formula & symmetry & case & method & remark & interaction energy of the pair (negative for attraction) [eV] \\
\hline
Ti2Ir13Rh & Cm & close pair & PET-MAD-S 1.6 (machine-learned potential) & - & -0.005 \\
Ca3Mg3Pd5AuGa6 & C2/m & close pair & GGA-PBEsol & doubtful & 0.029 \\
VIn7Se8 & P-6m2 & close pair & r²SCAN0 & doubtful: it includes the strain energy of another functional's geometry & 2.787 \\
La6Cu3Zn10In2Ga9 & P2 & far pair & PET-MAD-S 1.6 (machine-learned potential) & - & 0.098 \\